Relaxed structures from a DFT study of a neutral Ga atom on Si's site in clean Si(001)-2×1, strained by −3.0% in its plane

They can include metastable forms and reference structures, such as a clean host or a free molecule. Learned potentials proposed many of the starting structures, and made any amorphous part.

A slab (GaH32Si223, net moment 1 μB), relaxed in r2SCAN+rVV10 with the first 64 atoms held:
256
Lattice="14.9135 0 0 0 14.9135 0 0 0 32.5" pbc="T T F"
H 1.111 1.864 6
H 2.618 1.864 6
H 4.839 1.864 6
H 6.346 1.864 6
H 8.568 1.864 6
H 10.074 1.864 6
H 12.296 1.864 6
H 13.803 1.864 6
H 1.111 5.593 6
H 2.618 5.593 6
H 4.839 5.593 6
H 6.346 5.593 6
H 8.568 5.593 6
H 10.074 5.593 6
H 12.296 5.593 6
H 13.803 5.593 6
H 1.111 9.321 6
H 2.618 9.321 6
H 4.839 9.321 6
H 6.346 9.321 6
H 8.568 9.321 6
H 10.074 9.321 6
H 12.296 9.321 6
H 13.803 9.321 6
H 1.111 13.049 6
H 2.618 13.049 6
H 4.839 13.049 6
H 6.346 13.049 6
H 8.568 13.049 6
H 10.074 13.049 6
H 12.296 13.049 6
H 13.803 13.049 6
Si 0 1.864 6.993
Si 3.728 1.864 6.993
Si 7.457 1.864 6.993
Si 11.185 1.864 6.993
Si 0 5.593 6.993
Si 3.728 5.593 6.993
Si 7.457 5.593 6.993
Si 11.185 5.593 6.993
Si 0 9.321 6.993
Si 3.728 9.321 6.993
Si 7.457 9.321 6.993
Si 11.185 9.321 6.993
Si 0 13.049 6.993
Si 3.728 13.049 6.993
Si 7.457 13.049 6.993
Si 11.185 13.049 6.993
Si 0 0 8.38
Si 3.728 0 8.38
Si 7.457 0 8.38
Si 11.185 0 8.38
Si 0 3.728 8.38
Si 3.728 3.728 8.38
Si 7.457 3.728 8.38
Si 11.185 3.728 8.38
Si 0 7.457 8.38
Si 3.728 7.457 8.38
Si 7.457 7.457 8.38
Si 11.185 7.457 8.38
Si 0 11.185 8.38
Si 3.728 11.185 8.38
Si 7.457 11.185 8.38
Si 11.185 11.185 8.38
Si 1.865 0 9.764
Si 5.593 -0.001 9.772
Si 9.321 0 9.764
Si 13.049 -0.001 9.772
Si 1.864 3.73 9.764
Si 5.593 3.729 9.771
Si 9.321 3.729 9.764
Si 13.049 3.729 9.771
Si 1.864 7.456 9.764
Si 5.593 7.456 9.772
Si 9.321 7.456 9.764
Si 13.049 7.456 9.772
Si 1.864 11.186 9.765
Si 5.593 11.185 9.772
Si 9.321 11.185 9.765
Si 13.049 11.185 9.772
Si 1.864 1.865 11.147
Si 9.321 1.865 11.149
Si 9.321 5.592 11.15
Si 1.864 9.32 11.148
Si 9.321 9.321 11.149
Si 9.321 13.05 11.149
Si 5.593 1.865 11.162
Si 13.048 1.865 11.162
Si 1.864 5.592 11.152
Si 5.593 5.592 11.164
Si 13.049 5.592 11.164
Si 5.593 9.32 11.163
Si 13.049 9.32 11.162
Si 5.593 13.049 11.164
Si 13.049 13.049 11.164
Si 1.864 13.051 11.152
Si 0.008 1.866 12.541
Si 3.721 1.866 12.542
Si 7.465 1.865 12.544
Si 11.177 1.866 12.545
Si 0.007 5.591 12.547
Si 3.721 5.592 12.547
Si 7.465 5.591 12.546
Si 11.177 5.593 12.546
Si 0.008 9.319 12.543
Si 3.72 9.319 12.542
Si 7.465 9.319 12.546
Si 11.177 9.32 12.545
Si 3.722 13.049 12.548
Si 7.466 13.049 12.546
Si 0.007 13.051 12.548
Si 11.177 13.051 12.546
Si 0.004 0.007 13.934
Si 3.712 0.004 13.933
Si 7.467 0.001 13.933
Si 11.165 0.004 13.935
Si 0.016 3.725 13.936
Si 3.72 3.726 13.935
Si 7.476 3.727 13.937
Si 11.174 3.729 13.936
Si 0.008 7.456 13.935
Si 3.713 7.457 13.936
Si 7.467 7.455 13.936
Si 11.167 7.457 13.936
Si 0.021 11.183 13.932
Si 3.719 11.18 13.933
Si 7.476 11.183 13.934
Si 11.176 11.185 13.933
Si 1.857 0 15.343
Si 5.589 0.004 15.296
Si 13.04 0.017 15.301
Si 1.869 3.722 15.349
Si 5.598 3.725 15.3
Si 13.053 3.729 15.3
Si 1.859 7.454 15.348
Si 5.59 7.454 15.3
Si 13.044 7.46 15.299
Si 5.598 11.176 15.295
Si 13.057 11.191 15.292
Si 9.315 0.005 15.352
Si 9.326 3.729 15.354
Si 9.316 7.455 15.353
Si 1.871 11.177 15.351
Si 9.327 11.183 15.351
Si 1.86 1.857 16.749
Si 5.599 1.864 16.685
Si 13.029 1.877 16.696
Si 1.865 5.588 16.745
Si 5.595 5.589 16.678
Si 13.05 5.594 16.676
Si 5.606 9.315 16.683
Si 13.051 9.329 16.673
Si 1.862 13.048 16.738
Si 5.583 13.046 16.662
Si 9.32 13.051 16.744
Si 13.054 13.06 16.665
Si 9.319 1.867 16.758
Si 9.321 5.592 16.756
Si 1.87 9.312 16.754
Si 9.324 9.319 16.753
Si 3.764 1.842 18.099
Si 7.425 1.871 18.12
Si 11.201 1.89 18.137
Si 14.87 1.868 18.101
Si 3.763 5.576 18.098
Si 7.418 5.587 18.108
Si 11.226 5.598 18.104
Si 14.88 5.593 18.099
Si 3.777 9.297 18.104
Si 7.431 9.307 18.118
Si 11.228 9.331 18.102
Si 14.876 9.324 18.101
Si 3.758 13.04 18.091
Si 7.408 13.041 18.082
Si 11.229 13.071 18.086
Si 14.879 13.056 18.094
Si 11.252 0.005 19.502
Si 14.87 0.003 19.488
Si 3.755 3.706 19.48
Si 7.385 3.738 19.52
Si 14.828 3.731 19.491
Si 11.178 3.767 19.535
Si 3.829 7.43 19.498
Si 7.456 7.439 19.512
Si 11.278 7.464 19.487
Si 14.889 7.457 19.488
Si 3.76 11.173 19.473
Si 7.377 11.189 19.485
Si 11.227 11.213 19.471
Si 14.839 11.194 19.485
Si 3.801 14.893 19.495
Si 7.406 14.895 19.477
Si 9.307 11.253 20.747
Si 1.878 0 20.768
Si 1.837 3.713 20.763
Si 9.386 7.448 20.785
Si 1.901 7.459 20.762
Si 1.845 11.177 20.763
Si 9.318 14.904 20.763
Si 9.268 3.8 20.851
Si 13.072 0.006 20.989
Si 5.548 3.693 20.981
Si 13.014 3.729 20.984
Si 5.645 7.411 20.997
Si 13.087 7.455 20.984
Si 5.555 11.169 20.967
Si 13.023 11.207 20.97
Si 5.618 14.881 20.986
Si 9.317 9.365 22.037
Si 1.855 1.858 22.15
Si 9.3 1.865 22.082
Si 1.881 5.586 22.11
Si 1.873 9.318 22.143
Si 1.859 13.043 22.124
Si 9.308 13.071 22.182
Si 5.583 1.827 22.407
Si 13.041 1.872 22.41
Si 5.579 5.533 22.428
Si 13.103 5.587 22.412
Ga 9.332 5.694 22.38
Si 5.576 9.299 22.377
Si 13.087 9.337 22.379
Si 5.591 13.013 22.414
Si 13.041 13.057 22.419
Si 11.046 1.798 23.629
Si 7.572 9.343 23.573
Si 11.093 9.334 23.587
Si 3.634 1.717 23.71
Si 7.563 1.863 23.656
Si 0.078 1.991 23.713
Si 0.14 5.474 23.681
Si 3.62 5.679 23.684
Si 3.648 9.179 23.707
Si 0.101 9.451 23.708
Si 7.52 12.818 23.747
Si 0.096 12.939 23.689
Si 3.625 13.141 23.685
Si 11.1 13.228 23.74
Si 7.382 5.264 23.901
Si 11.318 5.632 23.91
Si 0.989 0.008 24.445
Si 2.726 3.698 24.447
Si 8.222 7.281 24.403
Si 1.01 7.465 24.437
Si 2.733 11.158 24.442
Si 10.149 11.255 24.44
Si 8.455 14.797 24.434
Si 10.185 3.769 24.471
Si 10.486 7.513 24.909
Si 10.646 0.081 25.235
Si 0.53 3.738 25.242
Si 3.206 7.427 25.23
Si 7.959 11.026 25.223
Si 0.535 11.198 25.239
Si 3.188 14.881 25.235
Si 7.991 3.517 25.324

A slab (GaH32Si223, net moment 1 μB), relaxed in r2SCAN+rVV10 with the first 64 atoms held:
256
Lattice="14.9135 0 0 0 14.9135 0 0 0 32.5" pbc="T T F"
H 1.111 1.864 6
H 2.618 1.864 6
H 4.839 1.864 6
H 6.346 1.864 6
H 8.568 1.864 6
H 10.074 1.864 6
H 12.296 1.864 6
H 13.803 1.864 6
H 1.111 5.593 6
H 2.618 5.593 6
H 4.839 5.593 6
H 6.346 5.593 6
H 8.568 5.593 6
H 10.074 5.593 6
H 12.296 5.593 6
H 13.803 5.593 6
H 1.111 9.321 6
H 2.618 9.321 6
H 4.839 9.321 6
H 6.346 9.321 6
H 8.568 9.321 6
H 10.074 9.321 6
H 12.296 9.321 6
H 13.803 9.321 6
H 1.111 13.049 6
H 2.618 13.049 6
H 4.839 13.049 6
H 6.346 13.049 6
H 8.568 13.049 6
H 10.074 13.049 6
H 12.296 13.049 6
H 13.803 13.049 6
Si 0 1.864 6.993
Si 3.728 1.864 6.993
Si 7.457 1.864 6.993
Si 11.185 1.864 6.993
Si 0 5.593 6.993
Si 3.728 5.593 6.993
Si 7.457 5.593 6.993
Si 11.185 5.593 6.993
Si 0 9.321 6.993
Si 3.728 9.321 6.993
Si 7.457 9.321 6.993
Si 11.185 9.321 6.993
Si 0 13.049 6.993
Si 3.728 13.049 6.993
Si 7.457 13.049 6.993
Si 11.185 13.049 6.993
Si 0 0 8.38
Si 3.728 0 8.38
Si 7.457 0 8.38
Si 11.185 0 8.38
Si 0 3.728 8.38
Si 3.728 3.728 8.38
Si 7.457 3.728 8.38
Si 11.185 3.728 8.38
Si 0 7.457 8.38
Si 3.728 7.457 8.38
Si 7.457 7.457 8.38
Si 11.185 7.457 8.38
Si 0 11.185 8.38
Si 3.728 11.185 8.38
Si 7.457 11.185 8.38
Si 11.185 11.185 8.38
Si 1.864 0 9.764
Si 5.593 -0.001 9.772
Si 9.321 0 9.764
Si 13.049 0 9.772
Si 1.864 3.73 9.764
Si 5.593 3.729 9.771
Si 9.321 3.729 9.764
Si 13.049 3.729 9.771
Si 1.864 7.456 9.764
Si 5.592 7.456 9.772
Si 9.321 7.456 9.764
Si 13.049 7.456 9.772
Si 1.865 11.187 9.765
Si 5.593 11.185 9.772
Si 9.321 11.185 9.765
Si 13.049 11.185 9.772
Si 1.864 1.865 11.147
Si 9.321 1.865 11.148
Si 9.321 5.592 11.15
Si 1.865 9.32 11.148
Si 9.321 9.32 11.149
Si 9.321 13.05 11.15
Si 5.594 1.864 11.162
Si 13.048 1.865 11.162
Si 1.864 5.592 11.152
Si 5.593 5.592 11.164
Si 13.049 5.592 11.164
Si 5.593 9.32 11.163
Si 13.049 9.32 11.163
Si 5.593 13.049 11.164
Si 13.049 13.049 11.164
Si 1.864 13.051 11.152
Si 0.008 1.865 12.542
Si 3.72 1.866 12.541
Si 7.466 1.865 12.545
Si 11.176 1.866 12.544
Si 0.007 5.591 12.547
Si 3.722 5.591 12.547
Si 7.465 5.592 12.546
Si 11.177 5.592 12.546
Si 0.009 9.318 12.543
Si 3.721 9.32 12.543
Si 7.465 9.32 12.545
Si 11.176 9.32 12.546
Si 0.006 13.048 12.548
Si 11.177 13.05 12.546
Si 3.722 13.052 12.548
Si 7.465 13.05 12.546
Si 0.017 0.003 13.933
Si 3.725 0.007 13.934
Si 7.476 0.002 13.935
Si 11.175 0.002 13.934
Si 0.008 3.726 13.935
Si 3.712 3.725 13.936
Si 7.467 3.728 13.936
Si 11.166 3.728 13.936
Si 0.016 7.456 13.936
Si 3.721 7.457 13.934
Si 7.475 7.456 13.936
Si 11.174 7.456 13.936
Si 0.009 11.18 13.933
Si 3.708 11.184 13.932
Si 7.466 11.184 13.933
Si 11.166 11.184 13.934
Si 1.872 -0.001 15.343
Si 5.602 0.017 15.301
Si 13.053 0.005 15.296
Si 1.859 3.722 15.349
Si 5.589 3.729 15.3
Si 13.043 3.725 15.299
Si 1.87 7.453 15.348
Si 5.598 7.46 15.299
Si 13.052 7.454 15.3
Si 5.585 11.191 15.292
Si 13.044 11.176 15.295
Si 9.327 0.005 15.352
Si 9.316 3.729 15.354
Si 9.326 7.455 15.353
Si 1.857 11.176 15.351
Si 9.315 11.183 15.351
Si 1.868 1.857 16.749
Si 5.613 1.877 16.696
Si 13.043 1.865 16.685
Si 1.864 5.587 16.745
Si 5.592 5.594 16.677
Si 13.047 5.589 16.679
Si 5.591 9.329 16.673
Si 13.037 9.316 16.683
Si 1.867 13.048 16.738
Si 13.058 13.046 16.663
Si 5.587 13.06 16.666
Si 9.322 13.051 16.744
Si 9.323 1.867 16.759
Si 9.321 5.592 16.756
Si 1.858 9.311 16.754
Si 9.318 9.319 16.753
Si 14.878 1.843 18.099
Si 3.772 1.866 18.101
Si 7.441 1.89 18.137
Si 11.217 1.871 18.12
Si 3.762 5.591 18.099
Si 7.416 5.599 18.104
Si 11.223 5.586 18.109
Si 14.878 5.577 18.098
Si 3.765 9.322 18.101
Si 7.414 9.332 18.102
Si 11.211 9.307 18.117
Si 14.866 9.297 18.104
Si 11.233 13.041 18.082
Si 14.884 13.041 18.091
Si 3.763 13.054 18.094
Si 7.413 13.073 18.086
Si 3.772 0.001 19.488
Si 7.39 0.006 19.503
Si 3.814 3.729 19.491
Si 11.256 3.738 19.521
Si 14.886 3.706 19.48
Si 7.463 3.767 19.535
Si 11.186 7.44 19.511
Si 14.812 7.43 19.498
Si 3.753 7.456 19.487
Si 7.364 7.465 19.487
Si 3.802 11.192 19.484
Si 7.414 11.213 19.471
Si 11.265 11.188 19.485
Si 14.882 11.173 19.473
Si 11.236 14.895 19.478
Si 14.841 14.894 19.495
Si 9.335 11.255 20.746
Si 1.851 -0.001 20.769
Si 1.891 3.713 20.763
Si 1.828 7.458 20.762
Si 9.256 7.451 20.784
Si 1.883 11.177 20.763
Si 9.324 14.907 20.763
Si 9.373 3.802 20.853
Si 5.569 0.004 20.99
Si 5.627 3.726 20.984
Si 13.094 3.692 20.981
Si 12.996 7.41 20.997
Si 5.555 7.453 20.984
Si 5.618 11.206 20.97
Si 13.088 11.169 20.967
Si 13.024 14.88 20.986
Si 9.325 9.367 22.037
Si 1.873 1.858 22.149
Si 9.341 1.867 22.086
Si 1.848 5.586 22.11
Si 1.854 9.317 22.142
Si 1.869 13.043 22.125
Si 9.334 13.073 22.179
Si 13.059 1.827 22.408
Si 5.601 1.87 22.412
Si 13.064 5.532 22.428
Si 5.537 5.584 22.411
Ga 9.311 5.699 22.379
Si 5.554 9.335 22.378
Si 13.066 9.298 22.377
Si 13.051 13.013 22.414
Si 5.6 13.055 22.419
Si 7.595 1.79 23.633
Si 7.547 9.327 23.586
Si 11.07 9.345 23.572
Si 0.095 1.715 23.71
Si 11.08 1.865 23.658
Si 3.65 1.99 23.712
Si 3.588 5.473 23.682
Si 0.11 5.678 23.684
Si 0.08 9.177 23.707
Si 3.626 9.45 23.707
Si 11.121 12.82 23.745
Si 3.633 12.937 23.69
Si 0.103 13.139 23.686
Si 7.543 13.222 23.738
Si 11.262 5.263 23.902
Si 7.325 5.621 23.907
Si 2.74 0.007 24.446
Si 1.002 3.696 24.447
Si 10.424 7.281 24.403
Si 2.717 7.464 24.436
Si 0.994 11.156 24.444
Si 8.492 11.248 24.439
Si 10.188 14.799 24.436
Si 8.458 3.759 24.475
Si 8.159 7.503 24.9
Si 7.996 0.072 25.237
Si 3.198 3.736 25.242
Si 0.522 7.425 25.23
Si 10.681 11.027 25.222
Si 3.193 11.196 25.239
Si 0.541 14.88 25.235
Si 10.653 3.518 25.327

A slab (GaH32Si223, net moment 1 μB), relaxed in r2SCAN+rVV10 with the first 64 atoms held:
256
Lattice="14.9135 0 0 0 14.9135 0 0 0 32.5" pbc="T T F"
H 1.111 1.864 6
H 2.618 1.864 6
H 4.839 1.864 6
H 6.346 1.864 6
H 8.568 1.864 6
H 10.074 1.864 6
H 12.296 1.864 6
H 13.803 1.864 6
H 1.111 5.593 6
H 2.618 5.593 6
H 4.839 5.593 6
H 6.346 5.593 6
H 8.568 5.593 6
H 10.074 5.593 6
H 12.296 5.593 6
H 13.803 5.593 6
H 1.111 9.321 6
H 2.618 9.321 6
H 4.839 9.321 6
H 6.346 9.321 6
H 8.568 9.321 6
H 10.074 9.321 6
H 12.296 9.321 6
H 13.803 9.321 6
H 1.111 13.049 6
H 2.618 13.049 6
H 4.839 13.049 6
H 6.346 13.049 6
H 8.568 13.049 6
H 10.074 13.049 6
H 12.296 13.049 6
H 13.803 13.049 6
Si 0 1.864 6.993
Si 3.728 1.864 6.993
Si 7.457 1.864 6.993
Si 11.185 1.864 6.993
Si 0 5.593 6.993
Si 3.728 5.593 6.993
Si 7.457 5.593 6.993
Si 11.185 5.593 6.993
Si 0 9.321 6.993
Si 3.728 9.321 6.993
Si 7.457 9.321 6.993
Si 11.185 9.321 6.993
Si 0 13.049 6.993
Si 3.728 13.049 6.993
Si 7.457 13.049 6.993
Si 11.185 13.049 6.993
Si 0 0 8.38
Si 3.728 0 8.38
Si 7.457 0 8.38
Si 11.185 0 8.38
Si 0 3.728 8.38
Si 3.728 3.728 8.38
Si 7.457 3.728 8.38
Si 11.185 3.728 8.38
Si 0 7.457 8.38
Si 3.728 7.457 8.38
Si 7.457 7.457 8.38
Si 11.185 7.457 8.38
Si 0 11.185 8.38
Si 3.728 11.185 8.38
Si 7.457 11.185 8.38
Si 11.185 11.185 8.38
Si 1.864 0.001 9.765
Si 5.592 0 9.771
Si 9.321 -0.001 9.764
Si 13.049 0 9.769
Si 1.864 3.728 9.765
Si 5.593 3.728 9.772
Si 9.321 3.727 9.765
Si 13.05 3.728 9.772
Si 1.864 7.457 9.764
Si 5.592 7.457 9.771
Si 9.321 7.456 9.764
Si 13.049 7.457 9.771
Si 1.864 11.186 9.765
Si 5.593 11.185 9.772
Si 9.321 11.185 9.765
Si 13.049 11.186 9.771
Si 1.864 5.593 11.15
Si 9.322 5.592 11.149
Si 1.864 9.322 11.15
Si 1.865 1.864 11.151
Si 5.593 1.863 11.164
Si 9.321 1.863 11.151
Si 13.05 1.861 11.161
Si 5.593 5.593 11.164
Si 13.05 5.592 11.162
Si 5.592 9.321 11.164
Si 9.321 9.32 11.15
Si 13.049 9.321 11.162
Si 9.32 13.049 11.151
Si 1.864 13.051 11.151
Si 5.592 13.05 11.164
Si 13.048 13.052 11.161
Si 0.007 1.862 12.545
Si 3.722 1.865 12.547
Si 7.464 1.862 12.547
Si 11.18 1.86 12.544
Si 0.007 5.593 12.544
Si 3.721 5.594 12.545
Si 7.465 5.592 12.545
Si 11.179 5.591 12.545
Si 0.007 9.322 12.544
Si 3.72 9.323 12.545
Si 7.464 9.319 12.546
Si 11.178 9.321 12.545
Si 7.464 13.049 12.547
Si 0.005 13.054 12.543
Si 3.721 13.051 12.547
Si 11.178 13.051 12.545
Si 0.019 0.001 13.94
Si 3.72 0.001 13.94
Si 11.175 -0.001 13.939
Si 0.008 3.727 13.931
Si 3.713 3.73 13.938
Si 7.467 3.727 13.936
Si 11.174 3.724 13.93
Si 0.016 7.458 13.933
Si 3.718 7.458 13.936
Si 7.474 7.455 13.938
Si 11.177 7.456 13.933
Si 0.003 11.19 13.929
Si 3.711 11.187 13.938
Si 7.465 11.183 13.936
Si 11.169 11.187 13.932
Si 7.474 14.912 13.941
Si 5.597 -0.001 15.305
Si 13.054 0 15.302
Si 1.856 3.729 15.345
Si 5.591 3.733 15.301
Si 9.323 3.721 15.342
Si 13.047 3.73 15.3
Si 1.866 7.46 15.348
Si 5.596 7.456 15.299
Si 9.329 7.454 15.35
Si 13.053 7.457 15.3
Si 1.851 11.194 15.342
Si 5.588 11.182 15.302
Si 9.319 11.185 15.345
Si 13.044 11.184 15.299
Si 1.872 0.004 15.358
Si 9.325 14.91 15.357
Si 5.595 1.869 16.685
Si 13.052 1.866 16.679
Si 1.861 5.591 16.743
Si 5.594 5.596 16.69
Si 9.329 5.581 16.74
Si 13.052 5.594 16.682
Si 1.853 9.333 16.738
Si 5.59 9.318 16.688
Si 9.321 9.323 16.744
Si 13.045 9.32 16.681
Si 5.593 13.045 16.688
Si 13.05 13.047 16.681
Si 1.87 1.871 16.756
Si 9.32 1.864 16.755
Si 1.867 13.05 16.755
Si 9.318 13.043 16.756
Si 3.771 1.88 18.113
Si 7.421 1.866 18.113
Si 11.224 1.867 18.104
Si 14.88 1.869 18.106
Si 3.752 5.606 18.099
Si 7.439 5.599 18.095
Si 11.222 5.59 18.106
Si 14.88 5.604 18.108
Si 3.744 9.321 18.09
Si 7.429 9.304 18.1
Si 11.217 9.315 18.107
Si 14.874 9.319 18.104
Si 3.766 13.042 18.115
Si 7.419 13.04 18.115
Si 11.222 13.038 18.105
Si 14.879 13.052 18.107
Si 3.771 0.006 19.495
Si 14.839 0.005 19.495
Si 3.815 3.749 19.509
Si 7.422 3.74 19.5
Si 11.267 3.728 19.5
Si 14.885 3.736 19.492
Si 7.382 7.447 19.495
Si 3.744 7.469 19.482
Si 11.216 7.452 19.5
Si 14.826 7.463 19.508
Si 3.809 11.171 19.51
Si 7.415 11.165 19.501
Si 11.262 11.176 19.501
Si 14.88 11.184 19.491
Si 7.379 14.911 19.507
Si 11.221 14.91 19.482
Si 1.848 0.008 20.772
Si 1.89 3.744 20.778
Si 9.345 3.729 20.777
Si 9.293 7.448 20.77
Si 1.837 7.469 20.769
Si 1.885 11.18 20.779
Si 9.339 11.171 20.777
Si 9.307 14.908 20.771
Si 5.564 0.003 20.999
Si 13.019 -0.001 20.978
Si 13.085 3.731 20.988
Si 5.629 3.757 21.007
Ga 5.548 7.462 21.001
Si 13.011 7.457 20.991
Si 5.622 11.16 21.008
Si 13.081 11.182 20.988
Si 1.869 1.873 22.141
Si 9.327 1.859 22.139
Si 1.874 5.608 22.149
Si 9.325 13.041 22.136
Si 1.864 13.054 22.133
Si 9.314 5.589 22.154
Si 1.869 9.323 22.163
Si 9.304 9.309 22.153
Si 5.598 1.876 22.43
Si 13.053 1.86 22.404
Si 13.049 5.594 22.414
Si 13.046 9.32 22.416
Si 5.593 13.042 22.43
Si 13.049 13.052 22.403
Si 5.598 5.585 22.501
Si 5.577 9.333 22.504
Si 0.092 1.741 23.694
Si 7.565 1.749 23.706
Si 3.635 2.007 23.713
Si 11.102 1.978 23.698
Si 3.625 5.485 23.738
Si 11.096 5.471 23.707
Si 0.093 5.712 23.701
Si 7.561 5.685 23.749
Si 0.083 9.197 23.713
Si 7.548 9.209 23.744
Si 11.088 9.44 23.702
Si 3.625 12.939 23.705
Si 11.097 12.931 23.695
Si 0.091 13.167 23.686
Si 7.562 13.152 23.703
Si 3.62 9.476 23.758
Si 2.72 0.018 24.434
Si 10.192 14.912 24.447
Si 0.974 3.725 24.459
Si 8.502 3.714 24.481
Si 2.714 7.476 24.476
Si 10.204 7.455 24.467
Si 0.97 11.186 24.462
Si 8.491 11.182 24.475
Si 10.692 11.191 25.247
Si 0.527 14.91 25.232
Si 7.995 14.906 25.24
Si 3.162 3.733 25.269
Si 10.703 3.716 25.251
Si 0.511 7.452 25.251
Si 8.013 7.451 25.267
Si 3.153 11.224 25.281
